Simulation summary

surface reaction H2O* + Cl* ⟶ HCl* + OH* on the W(110) slab / RPBE//rev-vdW-DF2 (remark: not checked against measurements) / reaction energy (each species adsorbed separately) 1.10 eV
pristine Ru(0001), reaction [C5H7O2]* + MoCl5 → Cl* + [C5H7O2]MoCl4* at a full inhibitor layer of acetylacetone (enol) (bound by Hacac → C5H7O2* + ½ H2; 2.5 per nm²), 1.57 nm² periodic slab model / optB88-vdW//r2SCAN+rVV10 (remark: not checked against measurements) / reaction energy (from the separated reactants to the adsorbed products) -2.19 eV
pristine Mo(110), reaction Ru(EtCp)2 → C14H17Ru* + H* (by C-H scission; Ru(EtCp)2 = bis(ethylcyclopentadienyl)ruthenium), 1.12 nm² periodic slab model / r2SCAN+rVV10 (remark: not checked against measurements) / reaction energy (from the separated reactants to the adsorbed products, with the surface annealed) -4.32 eV
the reaction cyclo[CCHCHCHCH]* → CHCHCHCCH* on Si-terminated NiSi2(111) / r2SCAN+rVV10//rev-vdW-DF2 (remark: not checked against measurements) / reaction energy (each species adsorbed separately) 0.75 eV
reaction chain-C6* → 2 CCC* on Al-terminated θ-CuAl2(001), chain-C6: a chain of bare carbon atoms / optB88-vdW//rev-vdW-DF2 (remark: not checked against measurements; the surface itself rearranges) / reaction energy (each species adsorbed separately) 0.12 eV
α-quartz SiO2(0001) with 9.7 geminal silanols per nm², etch step (*O)2SiF(OH) + HF(g) + NH3(g) → (*O)2SiF2 + H2O(g) + NH3(g) (HF replacing OH, with NH3 as the proton's relay), 1.44 nm² cell / r2SCAN+rVV10 (remark: not checked against measurements) / reaction energy (from the separated reactants to the separated products) 0.09 eV / reaction energy (from the separated reactants to the adsorbed products, before desorption) -0.79 eV / desorption energy of both gaseous products 0.88 eV
reaction H2* + F* → HF* + H* on Mo/N-terminated β-Mo2N(001) / r2SCAN+rVV10//rev-vdW-DF2 (remark: not checked against measurements) / reaction energy (each species adsorbed separately) 1.22 eV
bare TiN(100) slab, reaction RuO4 → RuO3* + O* at a full inhibitor layer of benzotriazole (bound by benzotriazole → C6H4N3* + ½ H2; 5.0 per nm²), less one molecule per cell,, 1.78 nm² periodic slab model / r2SCAN+rVV10 (remark: not checked against measurements) / reaction energy (from the separated reactants to the adsorbed products) -4.75 eV
decomposition of surface-bound CH3N(CH3)CH2C(CH3)(O)O to surface-bound CH3N(CH3)CHC(CH3)(O)O and hydrogen adatom on Cu(111) / optB88-vdW//rev-vdW-DF2 (remark: not checked against measurements) / reaction energy (each species adsorbed separately) 0.79 eV
reaction TiCpCl3* → Ti(cyclo[CCHCHCHCH])Cl3* + H* on Si-terminated C54-TiSi2(111) / RPBE//rev-vdW-DF2 (remark: this method puts whole depositions too far uphill) / reaction energy (each species adsorbed separately) 0.14 eV
the reaction CH3CHC(O)CHCHCHCH* → CH3CHC(O)CHCHCHC* + H* on Rh(111) / rev-vdW-DF2 (remark: not checked against measurements) / reaction energy (each species adsorbed separately) -0.10 eV
adsorbate-free α-Al2O3(0001), etch step *OH + *OH → *O + H2O(g) (H2O forming from OH and a neighbouring OH; once the site has reacted with 2 HF), in-plane supercell area: 1.37 nm2 / ωB97M-V//r2SCAN+rVV10 (remark: not checked against measurements; other bonds change too; the initial surface may have a lower form) / reaction energy (to the separated products, at the best site found) 2.16 eV
Co(CO)2* → Co(CO)* + CO* on Si-terminated CoSi2(111) / RPBE//rev-vdW-DF2 (remark: this method puts whole depositions too far uphill) / reaction energy (each species adsorbed separately) -0.55 eV
the reaction HCN* → CH* + N* on Si-terminated tetragonal MoSi2(112) / rev-vdW-DF2 (remark: not checked against measurements; the surface itself rearranges) / reaction energy (each species adsorbed separately) -0.86 eV
decomposition of surface-bound CH2CC(O)CCHCHC to surface-bound CHCC(O)CCHCHC and hydrogen adatom on Ir(111) / r2SCAN+rVV10//rev-vdW-DF2 (remark: not checked against measurements) / reaction energy (each species adsorbed separately) -0.28 eV
amorphous HfO2 with 6.7 OH per nm², reaction [CH3S]* + HfCp(NMe2)3 → NMe2* + [CH3S]Hf(C5H5)(NMe2)2 (HfCp(NMe2)3 = (cyclopentadienyl)tris(dimethylamido)hafnium) at a full inhibitor layer of methanethiol (bound by MeSH + OH* → CH3S* + H2O; 3.3 per nm²), 1.19 nm² cell / optB88-vdW//r2SCAN+rVV10 (remark: not checked against measurements; one patch of a glass that a learned potential made) / reaction energy (from the separated reactants to the adsorbed products) -1.10 eV / reaction energy (from the separated reactants to the separated products) -0.11 eV